Computed values

In-Zn-O in the amorphous phase (In:Zn at. ratio 2:1), In atom (bonded to 6 O at 2.13 to 2.35 Å) (the lower in coupling of 2 such), quenched sample no. 3, free of defects | r²SCAN with semicore states (remark: such values missed their lab check, which had only other elements; a learned potential made the glass) | quadrupole coupling constant C_Q of ¹¹⁵In -192 MHz
In-Ga-O in the amorphous phase (In:Ga at. ratio 1:1), In atom (bonded to 6 O; 3.56 Å from the defect) at an O vacancy holding one H (charge -1; as H on metal; the missing O was bonded to 1 In and 3 Ga; nearest metals In at 1.5 Å, Ga at 1.7 Å, Ga at 2.1 Å, Ga at 2.7 Å and Ga at 3.0 Å) | HSE06 on r²SCAN geometries (remark: such values missed their lab check, which had only other elements; a learned potential made the glass; metals trap two of the electrons, and in HSE06 such forms are almost never as stable as charge +1; includes a lasting rearrangement of the glass) | quadrupole coupling constant C_Q of ¹¹⁵In 181 MHz
amorphous In-Ga-Zn oxide (In:Ga:Zn = 3:1:1), In atom (bonded to 5 O; 3.35 Å from the defect) at interstitial H (charge -1; as H on metal; nearest metals In at 1.9 Å, In at 2.0 Å, Zn at 2.7 Å, Ga at 2.9 Å and In at 3.4 Å) | r2SCAN (remark: such values missed their lab check, which had only other elements; a learned potential made the glass; usually not the lowest form at this charge) | quadrupole coupling constant C_Q of ¹¹⁵In 155 MHz | asymmetry parameter of the nuclear quadrupole interaction 0.46
In-Ga-O in the amorphous phase (In:Ga at. ratio 2:1), In atom (with a share of the trapped electrons; neighbours O at 2.09, 2.13, 2.24 and 2.31 Å; nearest metal Ga at 2.95 Å; 2.21 Å from the defect) at an O vacancy holding one H (charge -1; as H on metal; the missing O was bonded to 4 In; nearest metals In at 2.1 Å, In at 2.2 Å, In at 2.3 Å, In at 2.4 Å and Ga at 2.7 Å) | HSE06 on r²SCAN geometries (remark: such values missed their lab check, which had only other elements; a learned potential made the glass; it may ionize in a larger cell; metals trap two of the electrons, and in HSE06 such forms are almost never as stable as charge +1) | quadrupole coupling constant C_Q of ¹¹⁵In 103 MHz | asymmetry parameter of the nuclear quadrupole interaction 0.79
amorphous In-Ga-Zn-O (In:Ga:Zn = 2:3:1), In atom (with a share of the trapped electrons; neighbours O at 2.12, 2.12, 2.13 and 2.16 Å; nearest metal Ga at 3.07 Å; 2.04 Å from the defect) at an O vacancy (charge 0; the missing O was bonded to 2 In and 2 Ga; nearest metals Ga at 1.6 Å, In at 2.0 Å, In at 2.2 Å, Ga at 2.2 Å and Zn at 3.5 Å) | HSE06 on r²SCAN geometries (remark: such values missed their lab check, which had only other elements; a learned potential made the glass) | quadrupole coupling constant C_Q of ¹¹⁵In -170 MHz | asymmetry parameter of the nuclear quadrupole interaction 0.61
amorphous In-Ga-Zn-O (In:Ga:Zn = 1:4:1), In atom (bonded to 5 O; 3.80 Å from the defect) at interstitial H (charge -1; as H on metal; nearest metals Ga at 1.6 Å, Ga at 2.1 Å, In at 3.1 Å, Ga at 3.3 Å and Ga at 3.4 Å) | LAK on r²SCAN geometries (remark: such values missed their lab check, which had only other elements; a learned potential made the glass; usually not the lowest form at this charge; includes a lasting rearrangement of the glass) | quadrupole coupling constant C_Q of ¹¹⁵In -302 MHz
amorphous InGaZnO4 generated with a cooling rate of 270 K/ps, In atom (bonded to 4 O; to 5 O without the defect; 1.77 Å from the defect) at an O vacancy with one H 3.5 Å away (charge -1; as H on metal; the missing O was bonded to 1 In and 3 Zn; the metals nearest to the vacant site are In at 1.6 Å, In at 1.8 Å, Zn at 2.0 Å, Zn at 3.6 Å and In at 3.9 Å) | r2SCAN (remark: such values missed their lab check, which had only other elements; a learned potential made the glass; metals trap two of the electrons, and in HSE06 such forms are almost never as stable as charge +1; includes a lasting rearrangement of the glass) | quadrupole coupling constant C_Q of ¹¹⁵In -216 MHz | asymmetry parameter of the nuclear quadrupole interaction 0.88
amorphous In-Ga-Zn-O (In:Ga:Zn = 4:1:1), In atom (bonded to 5 O at 2.10 to 2.18 Å), quenched sample no. 5, free of defects | r²SCAN with semicore states (remark: such values missed their lab check, which had only other elements; a learned potential made the glass) | quadrupole coupling constant C_Q of ¹¹⁵In -187 MHz
amorphous In2O3, In atom (bonded to 6 O; 2.89 Å from the defect) at interstitial H (charge -1; as a hydroxyl; nearest metals In at 2.6 Å, In at 2.7 Å, In at 2.7 Å, In at 2.9 Å and In at 2.9 Å) | HSE06 on r²SCAN geometries (remark: such values missed their lab check, which had only other elements; a learned potential made the glass; metals trap two of the electrons, and in HSE06 such forms are almost never as stable as charge +1; includes a lasting rearrangement of the glass) | quadrupole coupling constant C_Q of ¹¹⁵In -265 MHz
In-Ga-O in the amorphous phase (In:Ga at. ratio 1:2), In atom (bonded to 6 O; to 5 O without the defect; 3.44 Å from the defect) at an O vacancy holding one H (charge +1; as H on metal; the missing O was bonded to 3 Ga; nearest metals Ga at 1.9 Å, Ga at 1.9 Å, Ga at 2.6 Å, In at 3.2 Å and Ga at 3.3 Å) | r2SCAN (remark: such values missed their lab check, which had only other elements; a learned potential made the glass) | quadrupole coupling constant C_Q of ¹¹⁵In -148 MHz | asymmetry parameter of the nuclear quadrupole interaction 0.65
amorphous In-Ga-Zn-O (In:Ga:Zn = 3:2:1), In atom (bonded to 6 O at 2.09 to 2.37 Å), quenched sample no. 8, free of defects | LAK on r²SCAN geometries (remark: such values missed their lab check, which had only other elements; a learned potential made the glass) | quadrupole coupling constant C_Q of ¹¹⁵In -132 MHz
amorphous In-Ga-Zn-O (In:Ga:Zn = 2:1:3), In atom (with a share of the trapped electrons; neighbours O at 2.13, 2.29, 2.34, 2.56 and 2.57 Å; nearest metal Zn at 2.61 Å; 2.85 Å from the defect) at interstitial H (charge -1; as a hydroxyl; nearest metals Zn at 2.5 Å, Zn at 2.6 Å, Zn at 2.6 Å, Ga at 2.7 Å and In at 2.7 Å) | LAK on r²SCAN geometries (remark: such values missed their lab check, which had only other elements; a learned potential made the glass; it may ionize in a larger cell; metals trap two of the electrons, and in HSE06 such forms are almost never as stable as charge +1) | quadrupole coupling constant C_Q of ¹¹⁵In -328 MHz | asymmetry parameter of the nuclear quadrupole interaction 0.39
In-Zn-O in the amorphous phase (In:Zn at. ratio 1:2), In atom (bonded to 6 O; 2.87 Å from the defect) at interstitial H (charge -1; as H on metal; nearest metals In at 1.8 Å, Zn at 1.9 Å, Zn at 2.1 Å, In at 2.9 Å and In at 2.9 Å) | LAK on r²SCAN geometries (remark: such values missed their lab check, which had only other elements; a learned potential made the glass; usually not the lowest form at this charge; the sign means little, as η is near 1) | quadrupole coupling constant C_Q of ¹¹⁵In 100 MHz
In-Zn-O in the amorphous phase (In:Zn at. ratio 5:1), In atom (bonded to 6 O; 3.77 Å from the defect) at an O vacancy (charge +2; the missing O was bonded to 4 In; nearest metals In at 2.4 Å, In at 2.4 Å, In at 2.5 Å, In at 2.6 Å and Zn at 3.7 Å) | HSE06 on r²SCAN geometries (remark: such values missed their lab check, which had only other elements; a learned potential made the glass; the sign means little, as η is near 1) | quadrupole coupling constant C_Q of ¹¹⁵In 234 MHz
amorphous In-Ga-Zn oxide (In:Ga:Zn = 10:1:1), In atom (bonded to 5 O; to 6 O without the defect; 2.47 Å from the defect) at an O vacancy (charge +2; the missing O was bonded to 2 In and 1 Zn; nearest metals Zn at 1.7 Å, In at 2.5 Å, In at 2.6 Å, In at 3.4 Å and In at 3.5 Å) | HSE06 on r²SCAN geometries (remark: such values missed their lab check, which had only other elements; a learned potential made the glass) | quadrupole coupling constant C_Q of ¹¹⁵In 183 MHz
amorphous In-Ga-Zn oxide (In:Ga:Zn = 5:1:3), In atom (bonded to 6 O; 3.72 Å from the defect) at an O vacancy (charge +2; the missing O was bonded to 3 In and 1 Zn; nearest metals Zn at 2.1 Å, In at 2.5 Å, In at 2.6 Å, In at 2.8 Å and Zn at 3.1 Å) | LAK on r²SCAN geometries (remark: such values missed their lab check, which had only other elements; a learned potential made the glass; includes a lasting rearrangement of the glass) | quadrupole coupling constant C_Q of ¹¹⁵In -240 MHz
amorphous In-Ga oxide (In:Ga = 3:1), In atom (bonded to 5 O; to 4 O without the defect; 3.88 Å from the defect) at an O vacancy holding two H (charge 0; as two H on metals; the missing O was bonded to 2 In and 2 Ga; nearest metals Ga at 1.8 Å, In at 2.3 Å, Ga at 2.5 Å, In at 2.6 Å and Ga at 3.5 Å) | r2SCAN (remark: such values missed their lab check, which had only other elements; a learned potential made the glass) | quadrupole coupling constant C_Q of ¹¹⁵In -304 MHz | asymmetry parameter of the nuclear quadrupole interaction 0.38
amorphous In-Ga-Zn oxide (In:Ga:Zn = 5:1:6), In atom (bonded to 6 O at 2.03 to 2.35 Å), defect-free, quenched sample 5 | LAK on r²SCAN geometries (remark: such values missed their lab check, which had only other elements; a learned potential made the glass) | quadrupole coupling constant C_Q of ¹¹⁵In -215 MHz
amorphous In-Ga-Zn-O (In:Ga:Zn = 2:1:2), In atom (bonded to 5 O; 3.21 Å from the defect) at interstitial H (charge +1; as a hydroxyl; nearest metals Zn at 2.5 Å, In at 2.6 Å, In at 2.7 Å, Zn at 2.9 Å and In at 3.1 Å) | LAK on r²SCAN geometries (remark: such values missed their lab check, which had only other elements; a learned potential made the glass) | quadrupole coupling constant C_Q of ¹¹⁵In 243 MHz
amorphous In-Ga-Zn oxide (In:Ga:Zn = 3:1:2), In atom (bonded to 4 O; 3.80 Å from the defect) at an O vacancy with one H 2.1 Å away (charge -1; as H on metal; the missing O was bonded to 3 In; the metals nearest to the vacant site are In at 1.8 Å, In at 2.1 Å, In at 2.5 Å, In at 3.7 Å and In at 3.7 Å) | r2SCAN (remark: such values missed their lab check, which had only other elements; a learned potential made the glass; the structure isn't a minimum in HSE06; it may ionize in a larger cell; metals trap two of the electrons, and in HSE06 such forms are almost never as stable as charge +1) | quadrupole coupling constant C_Q of ¹¹⁵In 228 MHz | asymmetry parameter of the nuclear quadrupole interaction 0.14
amorphous In-Ga-Zn-O (In:Ga:Zn = 2:1:1), In atom (bonded to 6 O; to 7 O without the defect; 2.44 Å from the defect) at an O vacancy (charge +2; the missing O was bonded to 3 In and 1 Zn; nearest metals In at 2.2 Å, In at 2.4 Å, In at 2.4 Å, Zn at 2.9 Å and Ga at 3.5 Å) | HSE06 on r²SCAN geometries (remark: such values missed their lab check, which had only other elements; a learned potential made the glass; includes a lasting rearrangement of the glass) | quadrupole coupling constant C_Q of ¹¹⁵In -186 MHz
In-Zn-O in the amorphous phase (In:Zn at. ratio 1:1), In atom (bonded to 6 O at 2.17 to 2.45 Å), quenched sample no. 5, free of defects | r²SCAN with semicore states (remark: such values missed their lab check, which had only other elements; a learned potential made the glass) | quadrupole coupling constant C_Q of ¹¹⁵In -131 MHz
amorphous In-Ga-Zn-O (In:Ga:Zn = 1:2:1), In atom (bonded to 5 O at 2.07 to 2.27 Å), quenched sample no. 5, free of defects | LAK on r²SCAN geometries (remark: such values missed their lab check, which had only other elements; a learned potential made the glass) | quadrupole coupling constant C_Q of ¹¹⁵In 175 MHz